Computed values

| formula | symmetry | system | theory | pair binding energy (> 0 is attractive) for Ti(Hf)^{0} + O(i)^{0} → (Ti(Hf)–O(i))^{0} [eV] | pair binding energy (> 0 is attractive) for Ti(Hf)^{0} + O(i)^{-2} → (Ti(Hf)–O(i))^{-2} [eV] | pair binding energy (> 0 is attractive) for Ti(Hf)^{-1} + O(i)^{-2} → (Ti(Hf)–O(i))^{-3} [eV] | pair binding energy (> 0 is attractive) for Ti(Hf)^{-2} + O(i)^{-2} → (Ti(Hf)–O(i))^{-4} [eV] |
|---|---|---|---|---|---|---|---|
| orthorhombic HfO2 | Pca21 | interstitial O complexed with Ti incorporated on the Hf sublattice | HSE06 | 0.36 | 0.21 | -0.12 | -0.39 |